Calculated properties

formula  case  method  remark  result
gaseous BEtCl  name: chloro(ethyl)boron  binary-encounter-Bethe (BEB) theory on G0W0 levels//ωB97X-D3(BJ)  not checked against measurements  peak position of the electron-impact ionization cross section 70 eV
a free-standing (101) film of 8 cation layers cut from polar orthorhombic (Pca21) ZrO2  polar axis c, with 2 × (O replaced by 2 F) on each face per 37 Å² cell  LDA on r2SCAN+rVV10 geometries  not checked against measurements; includes the effect of the field from its faces' net charge; the bare film is only metastable; it may have no barrier to the lower form; only metastable  total-energy change per oxygen atom of the bare film replaced by 2 F, with uptake of HF and release of H2O (exothermic if negative) -2.580 eV